Calculated properties

At the ωB97M-V/SMD//B3LYP-D4 level, the aqueous-phase hydrolysis of the Ge-Sn linkage by water in the GeF3-SnH3 cluster representing GeSn (model with 3 extra explicit waters, reacting associatively in pure water) (remark: this method missed its lab check) shows an electronic energy of the product complex relative to the separated reactants of -5.5 kJ/mol. According to ωB97M-V/SMD//B3LYP-D4, Si–Si scission by HF2⁻(aq) at Si(OH)F-Si in a Si(100) cluster model (edge site, H-terminated Si10 cage) (microsolvated by 3 extra waters, 1 mol/L etchant, associative route) (remark: this method missed its lab check) has an electronic energy of the product complex relative to the separated reactants of -179.4 kJ/mol. According to ωB97M-V/SMD//B3LYP-D4, the aqueous cleavage of the Si-O bond of Si-OH at a corner of the cube Si8O12, whose other corners bear H (a cluster model of SiO2) by HF with H3O⁺ (reactants plus 3 explicit H2O, preformed etchant complex conc. 1 M, associative mechanism) (remark: this method missed its lab check) has an electronic energy of the product complex relative to the separated reactants of -52.8 kJ/mol. According to ωB97M-V/SMD//B3LYP-D4, the aqueous Si(OSiH3)(OH)F-OSiH3 + HF reaction (Si–O cleavage, SiO2 cluster model) (microsolvated by 3 extra waters, 1 mol/L etchant, associative route) (remark: this method missed its lab check) has an electronic energy of the product complex relative to the separated reactants of -36.1 kJ/mol. At the ωB97M-V/SMD//B3LYP-D4 level, germanium–chlorine bond cleavage in Ge(OH)3-Cl by HF under aqueous conditions (microsolvated by 3 extra waters, 1 mol/L etchant, associative route) (remark: this method missed its lab check) shows an electronic energy of the product complex relative to the separated reactants of -42.6 kJ/mol. According to ωB97M-V/SMD//B3LYP-D4, the aqueous cleavage of the Si-O bond of Si(CH=CH2)(OH)2-OSiH3 (a cluster model of a low-k film or a silane's monolayer) by HF with H3O⁺ (reactants plus 3 explicit H2O, preformed etchant complex conc. 1 M, associative mechanism) (remark: this method missed its lab check) has an electronic energy of the product complex relative to the separated reactants of -64.8 kJ/mol. At the ωB97M-V/SMD//B3LYP-D4 level, aqueous-phase Si–N bond cleavage by H2O, aided by ethylenediamine, in the SiN_x model cluster Si(OH)3-N(SiH3)2 (microsolvated by 3 extra waters, 1 mol/L etchant, associative route) (remark: this method missed its lab check) shows an electronic energy of the product complex relative to the separated reactants of -89.3 kJ/mol. At the ωB97M-V/SMD//B3LYP-D4 level, the oxidation of the Ge–Si bond in Ge(OSiH3)2(SiH3)-SiH3 (a cluster model of native-oxide-covered SiGe) by aqueous peracetic acid (extra explicit H2O: 3, etchant: 1 mol/L, reaction type: multistep oxidation) (remark: this method missed its lab check) shows an electronic energy of the product complex relative to the separated reactants of -511.7 kJ/mol.